Calculated properties

We ran DFT-LDA on the (110) surface plane of GaInAgLa (space group F4̄3m) (slab thickness = 12.6 Å) and found that its calculated band gap is 0.00 eV.
When neutral hydrogen in an interstitial position (Hᵢ) in TiHfBr₆ (space group P3̄1m) (supercell of 24 atoms) is calculated with DFT-LDA, the density of states within about 0.4 eV of the Fermi level is 0.436 states/eV per atom, the spin polarisation near the Fermi level is 34.43 %, the net spin moment of the cell is 0.967 μB and the largest spin moment on one atom is 0.891 μB.
We ran WC on the (010) surface plane of Ni₃CoFe₂ (space group Cmmm) (slab thickness = 15.7 Å) and found that its work function is 4.34 eV.
When the (100) surface of Ni5Ge (space group C2/m) (11.0 Å film) is calculated with HISS (remark: doubtful: the run may have ended in a false, metastable or unconverged electronic or spin state), the work function is 4.00 eV.
When a sodium-for-barium substitution (Na_Ba) in BaCO₃ (space group Ama2) (substitution level 1/6) is calculated with HSE06 hybrid DFT, the calculated widest gap near the Fermi level is 5.396 eV, the calculated gap between filled and empty levels is 0.192 eV, the net spin moment of the cell is 1 μB and the largest spin moment on one atom is 0.151 μB.
When the (101̄0) surface plane of AgAu₂RhSc₄ (space group R3̄m) (slab thickness = 6.8 Å) is calculated with HISS, the density of states within about 0.2 eV of the Fermi level is 0.563 states/eV per atom.
When a neutral yttrium interstitial (Yᵢ) in Sn₅InY₈ (space group I4̄) (28-atom cell, chemical potentials of the pure elements) is calculated with HSE06 hybrid DFT (remark: doubtful: it includes the strain energy of another functional's geometry), the formation energy is 2.68 eV.
We ran r²SCAN+rVV10 on the neutral cobalt vacancy (V_Co) in AuCoSr₂N (space group P4/mmm) (30-atom cell, chemical potentials of the pure elements) (remark: doubtful: it includes the strain energy of another functional's geometry) and found that its formation energy is 0.66 eV.